r²SCAN molecular dynamics predicts that the recoil ejection of N from the surface of rearranged amorphous Si$_{3}$N$_{4}$ with F and NH (outward normal impulse on the nitrogen atom, bound to the surface via 3 silicon neighbors and recessed 1.35 Å from the highest atom, 1.16 nm² simulation cell at 0 K) (remark: not checked against measurements; a learned potential made the glass; from the kinematics of one elastic head-on hit from behind, so not a sputtering threshold) has a minimum incident He ion energy to reach the recoil threshold of 15.7 eV, a minimum incident Ne ion energy to reach the recoil threshold of 11.2 eV, a minimum incident Ar ion energy to reach the recoil threshold of 14.1 eV, a minimum incident Kr ion energy to reach the recoil threshold of 22.1 eV, a minimum incident Xe ion energy to reach the recoil threshold of 31.2 eV and a knock-on threshold (incident electron energy) of 65.2 keV.
r²SCAN molecular dynamics gives the recoil ejection of H from the surface of Si0.5Ge0.5(100)-(2×1), with one H on each dimer atom (kick along the outward normal to the H atom, which has 1 H-Ge bond to the surface and is outermost, 1.22 nm² cell at 0 K) (remark: not checked against measurements; from the kinematics of one elastic head-on hit from behind, so not a sputtering threshold) a minimum incident He ion energy to reach the recoil threshold of 5.03 eV, a minimum incident Ne ion energy to reach the recoil threshold of 17.9 eV, a minimum incident Ar ion energy to reach the recoil threshold of 33.7 eV, a minimum incident Kr ion energy to reach the recoil threshold of 68.9 eV, a minimum incident Xe ion energy to reach the recoil threshold of 107 eV and a knock-on threshold (incident electron energy) of 1.49 keV.
r²SCAN molecular dynamics predicts that the recoil ejection of W from the surface of bare W(100) (kick along the outward normal to the W atom, which has 9 W-W bonds to the surface and is outermost, 0.80 nm² cell at 0 K) (remark: this method missed its lab check on differences between elements' cohesive energies; r2SCAN probably overstates the slab's magnetism; the free atom's calculated spin isn't the real one's; from the kinematics of one elastic head-on hit from behind, so not a sputtering threshold) has a minimum incident He ion energy to reach the recoil threshold of 102 eV, a minimum incident Ne ion energy to reach the recoil threshold of 24.0 eV, a minimum incident Ar ion energy to reach the recoil threshold of 14.6 eV, a minimum incident Kr ion energy to reach the recoil threshold of 9.94 eV, a minimum incident Xe ion energy to reach the recoil threshold of 8.79 eV and a knock-on threshold (incident electron energy) of 486 keV.
r²SCAN molecular dynamics predicts that the recoil ejection of O from the surface of bare m-ZrO$_{2}$($\bar{1}$11) surface (PKA: outermost O with 2 O–Zr bonds to the surface, direction: outward normal, cell: 1.33 nm², temperature: 0 K) (remark: not checked against measurements; from the kinematics of one elastic head-on hit from behind, so not a sputtering threshold) has a minimum incident He ion energy to reach the recoil threshold of 16.0 eV, a minimum incident Ne ion energy to reach the recoil threshold of 10.4 eV, a minimum incident Ar ion energy to reach the recoil threshold of 12.6 eV, a minimum incident Kr ion energy to reach the recoil threshold of 19.1 eV, a minimum incident Xe ion energy to reach the recoil threshold of 26.5 eV and a knock-on threshold (incident electron energy) of 70.1 keV.
r²SCAN molecular dynamics predicts that the recoil ejection of Cl from the surface of initially clean Cu(111) with 1.5 Cl atoms added per nm² (PKA: outermost Cl with 3 Cl–Cu bonds to the surface, direction: outward normal, cell: 0.66 nm², temperature: 0 K) (remark: this method missed its lab check on differences between elements' cohesive energies; from the kinematics of one elastic head-on hit from behind, so not a sputtering threshold) has a minimum incident He ion energy to reach the recoil threshold of 9.80 eV, a minimum incident Ne ion energy to reach the recoil threshold of 3.86 eV, a minimum incident Ar ion energy to reach the recoil threshold of 3.59 eV, a minimum incident Kr ion energy to reach the recoil threshold of 4.28 eV, a minimum incident Xe ion energy to reach the recoil threshold of 5.34 eV and a knock-on threshold (incident electron energy) of 54.8 keV.
r²SCAN molecular dynamics predicts that the recoil ejection of Cl from the surface of initially bare monoclinic HfO2(-111), then modified (O replaced by 2 Cl: 0.8 per nm²) (kick along the outward normal to the Cl atom, which has 2 Cl-Hf bonds to the surface and lies 0.20 Å below the highest atom, 1.31 nm² cell at 0 K) (remark: not checked against measurements; the fragment may still share charge with the slab where its flight was stopped; from the kinematics of one elastic head-on hit from behind, so not a sputtering threshold) has a minimum incident He ion energy to reach the recoil threshold of 17.5 eV, a minimum incident Ne ion energy to reach the recoil threshold of 6.92 eV, a minimum incident Ar ion energy to reach the recoil threshold of 6.42 eV, a minimum incident Kr ion energy to reach the recoil threshold of 7.66 eV, a minimum incident Xe ion energy to reach the recoil threshold of 9.56 eV and a knock-on threshold (incident electron energy) of 94.6 keV.
r²SCAN molecular dynamics gives the recoil ejection of H from the surface of rearranged form of amorphous SiO2 with OH (outermost H coordinated to 1 O of the surface, kicked straight out along the normal, lateral cell area 1.45 nm², 0 K) (remark: not checked against measurements; a learned potential made the glass; from the kinematics of one elastic head-on hit from behind, so not a sputtering threshold) a minimum incident He ion energy to reach the recoil threshold of 10.7 eV, a minimum incident Ne ion energy to reach the recoil threshold of 38.0 eV, a minimum incident Ar ion energy to reach the recoil threshold of 71.7 eV, a minimum incident Kr ion energy to reach the recoil threshold of 146 eV, a minimum incident Xe ion energy to reach the recoil threshold of 228 eV and a knock-on threshold (incident electron energy) of 3.15 keV.
r²SCAN molecular dynamics predicts that the recoil ejection of F from the surface of initially bare Si(100), with buckled dimers (p(2×2)), then modified (added HF: 3.4 per nm²) (kick along the outward normal to the F atom, which has 1 F-Si bond to the surface and is outermost, 1.18 nm² cell at 0 K) (remark: this method missed its lab check on differences between elements' cohesive energies; from the kinematics of one elastic head-on hit from behind, so not a sputtering threshold) has a minimum incident He ion energy to reach the recoil threshold of 11.7 eV, a minimum incident Ne ion energy to reach the recoil threshold of 6.71 eV, a minimum incident Ar ion energy to reach the recoil threshold of 7.67 eV, a minimum incident Kr ion energy to reach the recoil threshold of 11.1 eV, a minimum incident Xe ion energy to reach the recoil threshold of 15.2 eV and a knock-on threshold (incident electron energy) of 55.1 keV.
r²SCAN molecular dynamics gives the recoil ejection of Cl from the surface of initially bare TiN(100), then modified (added Cl: 2.8 per nm²) (kick along the outward normal to the Cl atom, which has 1 Cl-Ti bond to the surface and is outermost, 0.71 nm² cell at 0 K) (remark: not checked against measurements; the fragment may still share charge with the slab where its flight was stopped; from the kinematics of one elastic head-on hit from behind, so not a sputtering threshold) a minimum incident He ion energy to reach the recoil threshold of 11.5 eV, a minimum incident Ne ion energy to reach the recoil threshold of 4.55 eV, a minimum incident Ar ion energy to reach the recoil threshold of 4.22 eV, a minimum incident Kr ion energy to reach the recoil threshold of 5.04 eV, a minimum incident Xe ion energy to reach the recoil threshold of 6.28 eV and a knock-on threshold (incident electron energy) of 64.0 keV.
r²SCAN molecular dynamics predicts that the recoil ejection of Ru from the surface of bare Ru(0001) (kick along the outward normal to the Ru atom, which has 9 Ru-Ru bonds to the surface and is outermost, 0.76 nm² cell at 0 K) (remark: this method missed its lab check on differences between elements' cohesive energies; from the kinematics of one elastic head-on hit from behind, so not a sputtering threshold) has a minimum incident He ion energy to reach the recoil threshold of 56.6 eV, a minimum incident Ne ion energy to reach the recoil threshold of 14.9 eV, a minimum incident Ar ion energy to reach the recoil threshold of 10.2 eV, a minimum incident Kr ion energy to reach the recoil threshold of 8.36 eV, a minimum incident Xe ion energy to reach the recoil threshold of 8.43 eV and a knock-on threshold (incident electron energy) of 296 keV.
r²SCAN molecular dynamics gives the recoil ejection of F from the surface of fluorinated MgO(111), with 13.1 bridging F per nm² (PKA: outermost F with 3 F–Mg bonds to the surface, direction: outward normal, cell: 0.91 nm², temperature: 0 K) (remark: not checked against measurements; the fragment may still share charge with the slab where its flight was stopped; from the kinematics of one elastic head-on hit from behind, so not a sputtering threshold) a minimum incident He ion energy to reach the recoil threshold of 15.7 eV, a minimum incident Ne ion energy to reach the recoil threshold of 9.02 eV, a minimum incident Ar ion energy to reach the recoil threshold of 10.3 eV, a minimum incident Kr ion energy to reach the recoil threshold of 15.0 eV, a minimum incident Xe ion energy to reach the recoil threshold of 20.4 eV and a knock-on threshold (incident electron energy) of 72.8 keV.
r²SCAN molecular dynamics gives the recoil ejection of Al from the surface of pristine aluminum (100) surface (kick along the outward normal to the Al atom, which has 8 Al-Al bonds to the surface and is outermost, 1.27 nm² cell at 0 K) (remark: this method missed its lab check on differences between elements' cohesive energies; from the kinematics of one elastic head-on hit from behind, so not a sputtering threshold) a minimum incident He ion energy to reach the recoil threshold of 9.61 eV, a minimum incident Ne ion energy to reach the recoil threshold of 4.42 eV, a minimum incident Ar ion energy to reach the recoil threshold of 4.50 eV, a minimum incident Kr ion energy to reach the recoil threshold of 5.87 eV, a minimum incident Xe ion energy to reach the recoil threshold of 7.65 eV and a knock-on threshold (incident electron energy) of 50.7 keV.
r²SCAN molecular dynamics predicts that the recoil ejection of Cl from the surface of initially clean Mo(110) with 3.6 Cl atoms added per nm² (PKA: outermost Cl with 3 Cl–Mo bonds to the surface, direction: outward normal, cell: 0.84 nm², temperature: 0 K) (remark: this method missed its lab check on differences between elements' cohesive energies; from the kinematics of one elastic head-on hit from behind, so not a sputtering threshold) has a minimum incident He ion energy to reach the recoil threshold of 12.6 eV, a minimum incident Ne ion energy to reach the recoil threshold of 4.96 eV, a minimum incident Ar ion energy to reach the recoil threshold of 4.61 eV, a minimum incident Kr ion energy to reach the recoil threshold of 5.49 eV, a minimum incident Xe ion energy to reach the recoil threshold of 6.86 eV and a knock-on threshold (incident electron energy) of 69.4 keV.
r²SCAN molecular dynamics predicts that the recoil ejection of F from the surface of rearranged form of fluorinated β-Ga2O3(010), with terminal F and bridging F (outermost F coordinated to 1 Ga of the surface, kicked straight out along the normal, lateral cell area 1.37 nm², 0 K) (remark: not checked against measurements; from the kinematics of one elastic head-on hit from behind, so not a sputtering threshold) has a minimum incident He ion energy to reach the recoil threshold of 9.72 eV, a minimum incident Ne ion energy to reach the recoil threshold of 5.59 eV, a minimum incident Ar ion energy to reach the recoil threshold of 6.39 eV, a minimum incident Kr ion energy to reach the recoil threshold of 9.27 eV, a minimum incident Xe ion energy to reach the recoil threshold of 12.6 eV and a knock-on threshold (incident electron energy) of 46.3 keV.
r²SCAN molecular dynamics gives the recoil ejection of F from the surface of fluorinated α-Al2O3(0001), with 15.3 bridging F per nm² (kick along the outward normal to the F atom, which has 2 F-Al bonds to the surface and is outermost, 1.37 nm² cell at 0 K) (remark: not checked against measurements; from the kinematics of one elastic head-on hit from behind, so not a sputtering threshold) a minimum incident He ion energy to reach the recoil threshold of 16.0 eV, a minimum incident Ne ion energy to reach the recoil threshold of 9.23 eV, a minimum incident Ar ion energy to reach the recoil threshold of 10.6 eV, a minimum incident Kr ion energy to reach the recoil threshold of 15.3 eV, a minimum incident Xe ion energy to reach the recoil threshold of 20.9 eV and a knock-on threshold (incident electron energy) of 74.5 keV.